Calculated properties

Calculations on dissociation of adsorbed CH$_{3}$NCH into adsorbed CH$_{3}$NC and an adsorbed H atom on Ni-terminated δ-Ni$_{2}$Si(100) (axes b < a < c) with optB88-vdW//rev-vdW-DF2 (remark: not checked against measurements) yield a surface reaction energy ΔE, each adsorbate in its own cell of 0.36 eV.